[transition-state theory on RPBE with r2SCAN+rVV10's prefactor] a single P adatom on Al(110) (remark: the same calculation in r2SCAN+rVV10 missed its lab check on barriers): rate per path of hopping in the easiest direction (25 °C) = 620 s⁻¹, rate per path of hopping in the easiest direction (100 °C) = 49000 s⁻¹, rate per path of hopping in the easiest direction (250 °C) = 7e+06 s⁻¹, rate per path of hopping in the easiest direction (400 °C) = 1.1e+08 s⁻¹
[transition-state theory on RPBE with r2SCAN+rVV10's prefactor] lone W adatom on the Pd-alloyed Cu(111) surface, with Pd in 25% of top-layer sites (remark: not checked against measurements; the added element's arrangement is assumed): rate per path of hopping in the easiest direction (25 °C) = 2.2e+10 s⁻¹, rate per path of hopping in the easiest direction (100 °C) = 5e+10 s⁻¹
[transition-state theory on r2SCAN+rVV10] one adsorbed Co atom on a (0001)-oriented Ru substrate compressed by 1.5% along both in-plane directions (remark: not checked against measurements): rate per path of hopping in the easiest direction (25 °C) = 4.1e+09 s⁻¹, rate per path of hopping in the easiest direction (100 °C) = 1.5e+10 s⁻¹, rate per path of hopping in the easiest direction (250 °C) = 6.4e+10 s⁻¹
[transition-state theory on r2SCAN+rVV10] a single Au adatom on Si(111), with one Cl on each top Si atom (remark: this method missed its lab check on barriers; the adatom is metastable, as it's lower once it enters or rearranges the surface; may depend on the cell and k-mesh): rate per path of hopping in the easiest direction (25 °C) = 8.1e+08 s⁻¹, rate per path of hopping in the easiest direction (100 °C) = 3.2e+09 s⁻¹, rate per path of hopping in the easiest direction (250 °C) = 1.6e+10 s⁻¹, rate per path of hopping in the easiest direction (400 °C) = 3.8e+10 s⁻¹